crystal	space group	system	theory	remark	result
KCaClBr2	Cmcm	-	DFT (PBEsol)	without LO-TO splitting	highest optical phonon frequency at Γ 237 cm-1
ordered Hf1.75Ti0.25Ir	Cm, monoclinic	close dopant pair	DFT (r2SCAN)	-	electronic density of states near the Fermi level (within about 0.4 eV) 0.557 states/eV per atom
H6CoN2Cl2	Imma, orthorhombic	-	PBEsol+SOC	-	largest on-site spin moment 0.877 μ_B; maximum absolute local orbital moment 0.110 μ_B
FrLiHgSe2	I-4m2	(100) surface, 8.8 Å film	TASK	-	computed direct band gap 2.305 eV